First-principles data

DFT (LDA) gives an α-In2Se3-type monolayer of AlGaSe3 (Se-Al-Se-Ga-Se from the bottom) (the polar form is the one with its fourfold metal below, in a form with sixfold metals and the middle anion off-centre, on the polar form's lattice) (remark: not checked against measurements) an energy measured from that of the polar configuration of -98.57 meV per 5-atom cell.
harmonic transition-state theory on rev-vdW-DF2 gives the dissociation of adsorbed HCHO into adsorbed HCO and H on the Ru(0001) surface precovered with 1.9 MeCp ligands per nm² (cell cross-section 1.59 nm^2) (remark: this method missed its lab check on clean surfaces' barriers) a log10(k_f/s⁻¹) at 200 °C of 11.7, a log10(k_f/s⁻¹) at 300 °C of 11.9 and a log10(k_f/s⁻¹) at 400 °C of 12.1.
HISS predicts that N_O near the SiO2/Al0.25Ga0.75N polar-face interfaces (1.1 Å into the amorphous SiO2 from interface 1, the metal face, (0001), of Al0.25Ga0.75N against SiO2, at a site bonded to 1 Al + 1 Si, Fermi level at the VBM of Al0.25Ga0.75N, against N2 molecules and O2 molecules) (remark: one site in one model; not checked against measurements) has a formation energy of the defect with charge q = +3 of 2.52 eV, a formation energy of the defect with charge q = +2 of 2.57 eV, a formation energy of the defect with charge q = +1 of 3.65 eV, a formation energy of the defect with charge q = 0 of 5.57 eV and a formation energy of the defect with charge q = -1 of 8.76 eV.
r2SCAN on HSE06 geometries gives a substitutional copper atom in diamond-cubic Ge (Fd-3m) (at the measured lattice, charge 0, spin 1/2, about Cs symmetry, nucleus: Cu with 4 Ge at 2.30 to 2.38 Å, part of the defect and with the most spin) (remark: transition-metal guests' couplings missed their lab check; probably depends on the cell's size; sensitive to the k-mesh; much of the isotropic part may be the PAW potential's error; rough, as it's sensitive to the k-mesh; the orbital term is left out, and may be large) an A_iso(⁶³Cu) of -31.8 MHz.
harmonic transition-state theory on r2SCAN+rVV10//rev-vdW-DF2 gives the transfer of one chlorine atom from CoCl2* to the surface, leaving CoCl*, on CoAl(110) (Al/Co-terminated, 6.6 preadsorbed CH3/nm²) (cell cross-section 0.91 nm^2) (remark: the same calculation in rev-vdW-DF2 missed its lab check on clean surfaces' barriers; the energy of spin polarization is rev-vdW-DF2's; the layer rearranges into a higher form than its reference, and a lower one may exist; the slab's lower magnetic state isn't used; may be off by tenths of an eV, from the treatment of spin) a log10(k_f/s⁻¹) at 200 °C of 5.3, a log10(k_f/s⁻¹) at 300 °C of 6.6 and a log10(k_f/s⁻¹) at 400 °C of 7.5.
DFT-r2SCAN gives a Ga atom (bonded to 5 O; to 6 O without the defect; 3.35 Å from the defect) at an O vacancy (charge 0; the missing O was bonded to 3 Ga; nearest metals Ga at 1.5 Å, Ga at 1.5 Å, Ga at 2.0 Å, Ga at 3.2 Å and Zn at 3.3 Å) in amorphous gallium-zinc oxide (5:1 Ga:Zn) (remark: such values missed their lab check; a learned potential made the glass) a ⁷¹Ga quadrupolar coupling constant C_Q of 24.5 MHz and a quadrupolar asymmetry of 0.07.
PBEsol ΔSCF on r2SCAN+rVV10 geometries predicts that a Sn atom (in C6H18SbSi2Sn; bonded to Sb, and to O of the surface) of the adsorbed product of the step O-SnCl* + Sb(SiMe3)3 → O-Sn(Sb(SiMe3)2)* + SiMe3Cl (earlier: SnCl2 binds at O-H and loses Cl as HCl) on α-cristobalite SiO2(101) surface with 4.9 single silanol groups per nm² (adsorbed at an areal density of 0.61/nm²) (remark: not checked against measurements; the product may have lower forms; less sure, as electrons probably drifted into a level that the hole pulls down) has a tin 3d5/2 core-electron binding energy shift (ΔCEBE) from Sn bonded to 2 Cl in gaseous SnCl2 of -2.55 eV.
rev-vdW-DF2 gives substitutional W at the Si site 3.4 Å below the Si/Ti-terminated TiSi(210) surface (lattice constants b < c < a) (remark: this method missed its lab check on pure metals) a substitutional energy of W at the Si site (μ_W and μ_Si from the pure solids) of 3.08 eV and a segregation energy E_seg with respect to the same type of site at a depth of 5.0 Å (negative if this site is favoured) of -0.09 eV.
r2SCAN with a full core hole gives an O atom (neighbours Zn at 1.83 Å (which has 4 O), Zn at 1.86 Å (4 O), Zn at 1.91 Å (4 O); 2.74 Å from the defect) at an O vacancy (charge +2; the missing O was bonded to 1 Ga and 2 Zn; nearest metals Ga at 2.4 Å, Zn at 2.7 Å, Zn at 2.7 Å, Zn at 2.7 Å and Zn at 2.8 Å) in amorphous gallium-zinc oxide (1:5 Ga:Zn) (broadening width 1 eV, energies corrected to reproduce the experimental peak in ZnO) (remark: not checked against measurements; a learned potential made the glass) an oxygen K-edge photoabsorption cross section at peak 1 of 2 of 0.96 Mb and a maximum cross-section σ_max of O K-edge absorption peak 2 of 2 of 0.47 Mb.
harmonic transition-state theory on optB88-vdW//rev-vdW-DF2 predicts that the reaction Rh(Me-amd)(CO)2* + O* → Rh(Me-amd)(CO)* + CO2* on Rh(111) (Me-amd: N,N'-dimethylacetamidinate) (remark: the same calculation in rev-vdW-DF2 missed its lab check on barriers; a ligand is bound by another atom than usual; the saddle is only one stage's, and another may be higher; DFT didn't follow the whole path) has a log10 of the forward rate coefficient in s⁻¹ per surface site at 200 °C, for unit coverages of the reactants of -2.7, a log10 of the forward rate coefficient in s⁻¹ per surface site at 300 °C, for unit coverages of the reactants of 0.2 and a log10 of the forward rate coefficient in s⁻¹ per surface site at 400 °C, for unit coverages of the reactants of 2.2.
binary-encounter-Bethe (BEB) theory on G0W0 levels//ωB97X-D3(BJ) gives gaseous Sn(dmae)2 (name: bis(2-dimethylaminoethoxo)tin) (remark: this method missed its lab check) a maximum total ionisation cross section by electron impact of 37.0 Å².
RPBE on r2SCAN geometries gives a gallium interstitial in IrO2 (P4_2/mnm) (remark: not checked against measurements) a heat of solution of Ga from bulk gallium of 2.25 eV.
DFT-HSE06 gives Tc on Zr's site in monoclinic ZrO2 (P21/c) (charge 0, spin 3/2, about C1 symmetry, nucleus: Zr with 7 O at 2.06 to 2.29 Å, 3.36 Å from the atom with the most spin) (remark: hardly checked against measurements for such a metal; the isotropic part lacks core polarization) an axial hyperfine parameter b of ⁹¹Zr (defined by A∥ = a + 2b) of -0.48 MHz.
PBEsol at r2SCAN's lattice predicts that N on O's site next to Si on Hf's site in HfO2 (Pca21) (charge -1, at a 4-fold site of O, C1 symmetry, local vibrational mode: the highest of 3) (remark: its lab check passed, but had no case like this; the structure may be metastable in r2SCAN) has an ω_harm of 850 cm^-1.
LAK with a full core hole on r2SCAN geometries predicts that an O atom (of a hydroxyl; neighbours In at 2.23 Å (which has 5 O), In at 2.23 Å (5 O), In at 2.27 Å (6 O); H at 0.988 Å; 0.99 Å from the defect) at interstitial H (charge +1; as a hydroxyl; nearest metals In at 2.6 Å, In at 2.8 Å, In at 2.9 Å, In at 2.9 Å and In at 3.1 Å) in amorphous indium-zinc oxide (5:1 In:Zn) (remark: such values missed their lab check; a learned potential made the glass) has a shift in the O K-edge absorption threshold with respect to the same atom without the defect of 2.43 eV and an E_centroid(with defect) − E_centroid(without defect) for the same atom's O K-edge absorption of 1.03 eV.
optB88-vdW//rev-vdW-DF2 predicts that loss of PF3 from adsorbed RuH2(PF3)4, giving RuH2(PF3)3* and PF3*, on Al-terminated RuAl(100) already carrying 4.3 C2H5 per nm² (cell cross-section 1.61 nm^2) (remark: the same calculation in rev-vdW-DF2 missed its lab check on clean surfaces' barriers; an adsorbed state may be short-lived; only a state on top of the layer, and a chemisorbed one may have been missed; the barrier may be too high, as the path starts above the reactants' lowest state) has an activation energy from the adsorbed reactant of 1.35 eV.
rev-vdW-DF2 gives an ordered monolayer of the amine C6H7N (R-NH2 → RNH2*, R = phenyl) on bare Pt(111) substrate (Γ = 4.28 molecules nm⁻², 2/cell) (remark: not every molecule is bonded to the surface) a mean number of adsorbate–substrate bonds of 0.5 per molecule and a N_ads–Pt_surf bond distance of 2.16 Å.
transition-state theory on rev-vdW-DF2 with r2SCAN+rVV10's prefactor gives a single Mg adatom on monolayer 1T-ZrS2 (remark: the same calculation in r2SCAN+rVV10 missed its lab check on barriers) a hopping rate per path in the easiest direction at 25 °C of 1100 s⁻¹, a hopping rate per path in the easiest direction at 100 °C of 97000 s⁻¹, a hopping rate per path in the easiest direction at 250 °C of 1.7e+07 s⁻¹ and a hopping rate per path in the easiest direction at 400 °C of 2.9e+08 s⁻¹.
r2SCAN+rVV10 gives NO adsorbed on the clean Al(111) surface (undissociated, 0.91 molecules/nm²) (remark: at best metastable, as a reacted form is lower in r2SCAN+rVV10) a work function shift upon adsorption of 0.33 eV and an absolute value of the Hirshfeld magnetic moment on the adsorbate of 0.00 μ_B.
LAK on r2SCAN geometries predicts that an O atom (bonded to 3 In; to 3 In and 1 Zn without the defect; 2.60 Å from the defect) at an O vacancy holding one H (charge -1; as H on metal; the missing O was bonded to 1 In and 2 Zn; nearest metals Zn at 1.8 Å, In at 2.4 Å, Zn at 2.4 Å, In at 3.4 Å and Zn at 3.7 Å) in amorphous In-Zn oxide (In:Zn = 1:1) (remark: such values missed their lab check; a learned potential made the glass; it may ionize in a larger cell; metals trap two of the electrons, and in HSE06 such forms are almost never as stable as charge +1) has a ¹⁷O NMR quadrupolar coupling parameter C_Q of 5.22 MHz.
r2SCAN+rVV10//rev-vdW-DF2 predicts that the reaction AlH2I* → AlH2* + I* on Al/Cu-terminated η2-CuAl(001) (axes b < c < a) (remark: this method puts whole depositions too far uphill) has an energy change of the surface reaction, each species adsorbed on its own of -0.02 eV.
r2SCAN on HSE06 geometries gives Ca on Al's site next to a vacancy of O in alpha-Al2O3 (R-3c) (charge 0, spin 1/2, about C1 symmetry, nucleus: O with 4 Al at 1.87 to 1.98 Å, 3.28 Å from the atom with the most spin) (remark: in a test radical the isotropic part was over 25% off the all-electron value) an a_iso(¹⁷O) of -41.1 MHz and a ¹⁷O anisotropic hfi parameter (A∥ − a)/2 of -6.85 MHz.
TASK gives a Si dangling bond (backed by three N) with the Si replaced by P, near the interface of Si3N4 on the polar faces of Al0.25Ga0.75N (Si3N4/Al0.25Ga0.75N interface #2 (N-polar, (000-1)), 1.0 Å on the amorphous Si3N4 side) (remark: one site in one model; shallow levels aren't counted; the defect moves or rebonds away from this site) a stable defect charge at E_F − E_V = 0, with E_V that of Al0.25Ga0.75N of 2 e and a lowest-energy charge state with the Fermi level at the Al0.25Ga0.75N CBM of -2 e.
optB88-vdW//rev-vdW-DF2 gives CH2NH adspecies on the Al termination of NiAl(100) (remark: the same calculation in rev-vdW-DF2 missed its lab check on binding energies) a harmonic-oscillator adsorption free energy at 10 Pa, 200 °C of -1.54 eV, a harmonic-oscillator adsorption free energy at 10 Pa, 300 °C of -1.27 eV and a harmonic-oscillator adsorption free energy at 10 Pa, 400 °C of -1.00 eV.
DFT-r2SCAN gives BeSe (F-43m) (in shear on (111) along [11-2], other stresses relaxed) a relative change in shear-plane spacing at 1.4% shear strain of 0.0 %, a relative change in shear-plane spacing at 3.5% shear strain of 0.0 %, a relative change in shear-plane spacing at 7% shear strain of 0.1 %, a relative change in shear-plane spacing at 10.5% shear strain of 0.2 %, a relative change in shear-plane spacing at 14% shear strain of 0.3 % and a relative change in shear-plane spacing at 17.5% shear strain of 0.4 %.
DFT-HSE06 gives a near-interface V_O plus H for Al2O3 on As-terminated In0.5Ga0.5As(001) (a-Al2O3 region, 1.8 Å from interface 1 (top face of As-terminated In0.5Ga0.5As(001) facing Al2O3)) (remark: one site in one model; a metastable level; the glass itself may hold the carrier; this method missed its lab check) a Fermi level position above the In0.5Ga0.5As VBM where the stable charge state changes between 0 and -1 of 0.40 eV.
DFT-r2SCAN gives interstitial C near the interface of HfO2/SiO2 on Si(001) (model 2) (0.1 Å into the amorphous SiO2 from interface 3, the second interface of SiO2 with HfO2, bonded to 2 O + 1 Si at charge +2, bonded to 1 Hf + 1 O + 1 Si at charge -1) (remark: one site in one model; one charge is only metastable; includes a wider rearrangement of the stack; the same calculation in HSE06 missed its lab check) a 0/-1 trap level above the silicon valence band edge of 0.77 eV.
harmonic transition-state theory on rev-vdW-DF2 gives the surface reaction SiBrCl_ads → SiCl_ads + Br_ads on tetragonal MoSi2(110) terminated by both Mo and Si atoms (remark: this method missed its lab check on barriers) a log10(k_f/s⁻¹) at 200 °C of 11.8, a log10(k_f/s⁻¹) at 300 °C of 11.9, a log10(k_f/s⁻¹) at 400 °C of 12.0 and a log10(k_rev/s⁻¹) at 300 °C, per site at unit coverages of 8.6.
r2SCAN ΔSCF on r2SCAN+rVV10 geometries predicts that an O atom (bonded to Mo, and to 3 Mo of the surface) of intact adsorbed MoOCl4 on Mo(110), with half a layer of O in threefold hollows (2×1) (coverage 0.89 per nm²) (remark: not checked against measurements; partly dissociated, with a bond stretched by over 18%; at best metastable, as a reacted form is lower) has a BE(O 1s) + Φ(adsorbate-free surface) − BE(O 1s, O bonded to Mo in MoOCl4 gas) of -3.36 eV, an O 1s BE shift, initial-state part (adsorbate-free surface WF added, reference: O bonded to Mo in gas-phase MoOCl4) of -1.03 eV and an O 1s BE shift due to final-state effects, referenced to O bound to Mo in MoOCl4 vapor (WF of the adsorbate-free surface added to the BE) of -2.33 eV.
r2SCAN+rVV10 gives a single N adatom on bare MgO(100) (remark: this method missed its lab check on barriers; assumes that the spin changes freely along the path) an adatom migration barrier for hopping in the most favourable direction of 0.751 eV.
ωB97M-V/SMD//B3LYP-D4 gives the attack of aqueous F⁻, accompanied by NH4⁺, on SiGe (modeled by the GeH2(OH)-SiH3 cluster) with rupture of the Ge–Si bond (associative reaction path, 1 M etchant as a preformed complex, 3 added explicit waters) (remark: this method missed its lab check) an E_elec(RC) rel. to isolated reactants of -34.9 kJ/mol, an E_el(INT1, adduct) − E_el(separated reactants) of -26.5 kJ/mol, an electronic energy of the bond-cleaved second intermediate (new substituent at the center) measured from the reactants at infinite separation of 78.4 kJ/mol, an electronic energy of the third transition state (hydrogen transfer) with respect to the separated reactants of 91.5 kJ/mol and a ΔE_elec of the product complex vs. separated reactants of -30.6 kJ/mol.
ωB97X-D3(BJ) gives the vapor-phase ligand metathesis of InCl3 with SiH2I2 giving InCl2I and SiH2ClI a d(In–I) of the new bond in the first product of 2.58 Å, a Mayer bond order (MBO) of the newly formed In–I bond in the first product of 1.14, an In Hirshfeld charge (first product) of 0.58 e, an interatomic distance R(Si-Cl) of the newly created bond in the second product of 2.04 Å, a Mayer bond order of the new Si-Cl bond in the second product of 1.18 and a partial atomic charge of silicon in the second product (Hirshfeld method) of 0.30 e.